Formula, Case, Method, Remark, Initial-state In 1s core-level binding energy shift relative to the In average in the defect-free film [eV], Initial-state In 1s core-level shift (CLS) from the same atom's binding energy in the pristine structure [eV]
a-InGaZnO4 at a low density of 5.53 g/cm³, "In atom (bonded to 5 O; 3.31 Å from the defect) at an O vacancy (charge +2; the missing O was bonded to 1 In and 2 Ga; nearest metals In at 2.1 Å, Ga at 2.6 Å, Ga at 2.6 Å, In at 3.3 Å and Zn at 3.4 Å)", DFT-r2SCAN, "not checked against measurements; a learned potential made the glass; without the cell's charged background, about 0.2 eV higher per unit of positive charge; with the core hole its sign may differ", 0.42, 0.02